DFT results

formula & system & method & remark & result \\
\hline
a-InGaZnO4 functionalized with OH at 6.9 groups/nm² & Cl atom (in Cl3HOTa; bonded to Ta; accepting an H bond from O; one of 2 alike) of the adsorbed product of the step O-TaCl4* + H2O → O-TaCl3(OH)* + HCl (earlier: TaCl5 binds at O-H and loses Cl as HCl), adsorbed at a surface density of 0.86 × 10¹⁴ per cm² & r²SCAN ΔSCF on r²SCAN+rVV10 geometries & not checked against measurements; one small patch, and a learned potential made the glass; the surface is metastable, as it has a lower form; the product may have lower forms & core-level Cl 2p3/2 binding-energy shift (relative to Cl bonded to Ta in gaseous TaCl5, the mean over its unlike such atoms) -2.41 eV; initial-state part of the Cl 2p3/2 shift (relative to Cl bonded to Ta in gaseous TaCl5, the mean over its unlike such atoms) -1.66 eV; final-state (screening) part of the Cl 2p3/2 shift (relative to Cl bonded to Ta in gaseous TaCl5, the mean over its unlike such atoms) -0.75 eV \\
a-HfO2 functionalized with OH at 6.7 groups/nm² & Cl atom (in Cl4MoO; bonded to Mo; one of 3 alike) of reacted MoOCl4 (split into Cl3MoO (on O) and Cl (on Hf)), adsorbed at a surface density of 0.84 × 10¹⁴ per cm² & r²SCAN ΔSCF on r²SCAN+rVV10 geometries & not checked against measurements; one small patch, and a learned potential made the glass; other products may be lower; less sure, as electrons probably drifted into a level that the hole pulls down & core-level Cl 2p3/2 binding-energy shift (relative to Cl bonded to Mo in gaseous MoOCl4) -2.82 eV; final-state (screening) part of the Cl 2p3/2 shift (relative to Cl bonded to Mo in gaseous MoOCl4) -0.94 eV \\
(2×2)-O_fcc/Ir(111) at θ_O = 0.25 & Cl atom (bonded to Ir of the surface) of reacted SiMe3Cl (split into C3H9Si (on O) and Cl (on Ir)), adsorbed at a surface density of 0.98 × 10¹⁴ per cm² & r²SCAN ΔSCF on r²SCAN+rVV10 geometries & not checked against measurements; other products may be lower & core-level Cl 2p3/2 binding-energy shift (relative to Cl bonded to Si in gaseous SiMe3Cl, after adding the adsorbate-free surface's work function) -2.58 eV; initial-state part of the Cl 2p3/2 shift (relative to Cl bonded to Si in gaseous SiMe3Cl, after adding the adsorbate-free surface's work function) 0.62 eV; final-state (screening) part of the Cl 2p3/2 shift (relative to Cl bonded to Si in gaseous SiMe3Cl, after adding the adsorbate-free surface's work function) -3.20 eV \\
bare Mo(110) & Cl atom (bonded to Si, and to Mo of the surface) of intact adsorbed SiMe3Cl, coverage 0.89 per nm² & RPBE ΔSCF on r²SCAN+rVV10 geometries & not checked against measurements; at best metastable, as a reacted form is lower & core-level Cl 2p3/2 binding-energy shift (relative to Cl bonded to Si in gaseous SiMe3Cl, after adding the adsorbate-free surface's work function) -0.76 eV \\
dried amorphous SiO2, with strained, exposed Si and 1.4 free OH per nm² & Cl atom (in Cl5Ta; bonded to Ta; Cl-Ta 2.32 Å; one of 3 alike) of reacted TaCl5 (inserted into a surface Si-O bond), coverage 0.69 per nm² & r²SCAN ΔSCF on r²SCAN+rVV10 geometries & not checked against measurements; one small patch, and a learned potential made the glass; the surface is metastable, as it has a lower form; other products may be lower & core-level Cl 2p3/2 binding-energy shift (relative to Cl bonded to Ta in gaseous TaCl5, the mean over its unlike such atoms) -1.52 eV; initial-state part of the Cl 2p3/2 shift (relative to Cl bonded to Ta in gaseous TaCl5, the mean over its unlike such atoms) -0.81 eV; final-state (screening) part of the Cl 2p3/2 shift (relative to Cl bonded to Ta in gaseous TaCl5, the mean over its unlike such atoms) -0.71 eV \\
(2×2)-O_hcp/Ru(0001) at θ_O = 0.25 & Cl atom (in ClP; bonded to P) of reacted PCl3 (split into ClP (on O and Ru) and 2 × Cl (on Ru)), adsorbed at a surface density of 0.99 × 10¹⁴ per cm² & PBEsol ΔSCF on r²SCAN+rVV10 geometries & not checked against measurements; other products may be lower & core-level Cl 2p3/2 binding-energy shift (relative to Cl bonded to P in gaseous PCl3, after adding the adsorbate-free surface's work function) -2.46 eV \\
clean GaAs(110) & Cl atom (bonded to Ga of the surface) of the adsorbed product of the step MoO2Cl2 → MoO2Cl* + Cl*, adsorbed at a surface density of 0.74 × 10¹⁴ per cm² & HSE06 ΔSCF on r²SCAN+rVV10 geometries & not checked against measurements; the product may have lower forms & core-level Cl 2p3/2 binding-energy shift (relative to Cl bonded to Mo in gaseous MoO2Cl2) -3.68 eV \\
bare Si(100), with buckled dimers (p(2×2)) & Cl atom (bonded to Si of the surface) of the adsorbed product of the step SiMe3Cl → SiMe3* + Cl*, coverage 0.85 per nm² & r²SCAN ΔSCF on r²SCAN+rVV10 geometries & not checked against measurements; the product may have lower forms & core-level Cl 2p3/2 binding-energy shift (relative to Cl bonded to Si in gaseous SiMe3Cl) -1.27 eV; initial-state part of the Cl 2p3/2 shift (relative to Cl bonded to Si in gaseous SiMe3Cl) 0.88 eV; final-state (screening) part of the Cl 2p3/2 shift (relative to Cl bonded to Si in gaseous SiMe3Cl) -2.15 eV \\
pristine (10-10)-oriented slab of wurtzite-phase ZnO & Cl atom (in Cl2Hf; bonded to Hf, and to Zn of the surface; one of 2 alike) of the adsorbed product of the step HfCl3* → HfCl2* + Cl* (earlier: HfCl4 dissociates at its bond to Cl), adsorbed at a surface density of 0.75 × 10¹⁴ per cm² & PBEsol ΔSCF on r²SCAN+rVV10 geometries & not checked against measurements; the product may have lower forms & core-level Cl 2p3/2 binding-energy shift (relative to Cl bonded to Hf in gaseous HfCl4) -2.05 eV \\
amorphous Al2O3 with a surface fluorine density of 7.2 nm⁻² & Cl atom (bonded to 2 Al of the surface) of reacted HfCl4 (split into Cl3Hf (on F and O) and Cl (on Al)), adsorbed at a surface density of 0.90 × 10¹⁴ per cm² & HSE06 ΔSCF on r²SCAN+rVV10 geometries & not checked against measurements; one small patch, and a learned potential made the glass; the surface is metastable, as it has a lower form; other products may be lower & core-level Cl 2p3/2 binding-energy shift (relative to Cl bonded to Hf in gaseous HfCl4) -0.35 eV \\
clean CoSi2(111) with the surface stacking sequence Si/Co/Si & Cl atom (in CH3Cl2Si; bonded to Si, and to Si of the surface) of reacted SiMeCl3 (split into CH3Cl2Si (on Co and Si) and Cl (on Co and Si)), adsorbed at a surface density of 0.91 × 10¹⁴ per cm² & r²SCAN ΔSCF on r²SCAN+rVV10 geometries & not checked against measurements; other products may be lower & core-level Cl 2p3/2 binding-energy shift (relative to Cl bonded to Si in gaseous SiMeCl3, after adding the adsorbate-free surface's work function) -1.99 eV; initial-state part of the Cl 2p3/2 shift (relative to Cl bonded to Si in gaseous SiMeCl3, after adding the adsorbate-free surface's work function) 0.99 eV; final-state (screening) part of the Cl 2p3/2 shift (relative to Cl bonded to Si in gaseous SiMeCl3, after adding the adsorbate-free surface's work function) -2.98 eV \\
zinc-blende ZnS(110), with one H2S for each top Zn, a third of them split into SH and H & Cl atom (in Cl3Hf; bonded to Hf; one of 3 alike) of the adsorbed product of the step S-H* + HfCl4 → S-HfCl3* + HCl, coverage 0.82 per nm² & HSE06 ΔSCF on r²SCAN+rVV10 geometries & not checked against measurements; the surface is metastable, as it has a lower form; the product may have lower forms & core-level Cl 2p3/2 binding-energy shift (relative to Cl bonded to Hf in gaseous HfCl4) -2.76 eV \\
clean Rh(111) surface & Cl atom (bonded to Si, and to Rh of the surface; one of 3 alike) of intact adsorbed SiCl4, adsorbed at a surface density of 1.01 × 10¹⁴ per cm² & PBEsol ΔSCF on r²SCAN+rVV10 geometries & not checked against measurements; at best metastable, as a reacted form is lower & core-level Cl 2p3/2 binding-energy shift (relative to Cl bonded to Si in gaseous SiCl4, after adding the adsorbate-free surface's work function) -1.14 eV \\
clean Cu(111) surface & Cl atom (in Cl5Si2; bonded to Si, and to Cu of the surface) of reacted Si2Cl6 (split into Cl5Si2 (on Cu) and Cl (on Cu)), adsorbed at a surface density of 1.14 × 10¹⁴ per cm² & PBEsol ΔSCF on r²SCAN+rVV10 geometries & not checked against measurements; other products may be lower & core-level Cl 2p3/2 binding-energy shift (relative to Cl bonded to Si in gaseous Si2Cl6, after adding the adsorbate-free surface's work function) -1.91 eV \\
bare RuAl(110) & Cl atom (bonded to Al and 2 Ru of the surface) of reacted BCl3 (split into BCl2 (on Ru) and Cl (on Al and Ru)), coverage 1.00 per nm² & PBEsol ΔSCF on r²SCAN+rVV10 geometries & not checked against measurements; other products may be lower & core-level Cl 2p3/2 binding-energy shift (relative to Cl bonded to B in gaseous BCl3, after adding the adsorbate-free surface's work function) -3.09 eV \\
clean (001)-oriented C54 TiSi2 surface & Cl atom (bonded to Zr, and to Ti of the surface; Cl-Zr 2.77 Å, Cl-surface Ti 2.64 Å; one of 2 alike) of intact adsorbed ZrCl4, adsorbed at a surface density of 0.64 × 10¹⁴ per cm² & r²SCAN ΔSCF on r²SCAN+rVV10 geometries & not checked against measurements; the thin slab distorts; the surface is metastable, as it has a lower form; partly dissociated, with a bond stretched by over 18% & core-level Cl 2p3/2 binding-energy shift (relative to Cl bonded to Zr in gaseous ZrCl4, after adding the adsorbate-free surface's work function) -3.59 eV; initial-state part of the Cl 2p3/2 shift (relative to Cl bonded to Zr in gaseous ZrCl4, after adding the adsorbate-free surface's work function) -1.21 eV; final-state (screening) part of the Cl 2p3/2 shift (relative to Cl bonded to Zr in gaseous ZrCl4, after adding the adsorbate-free surface's work function) -2.38 eV \\